First-principles data

Calculations on F-doped Σ5 (310)[001] symmetric tilt grain boundary of bcc W (areal solute density 1/0.79 nm⁻²) with RPBE (remark: the same calculation in r2SCAN missed its lab check) yield an E_seg,min (from a bulk W substitutional site, negative if bound) of -2.57 eV.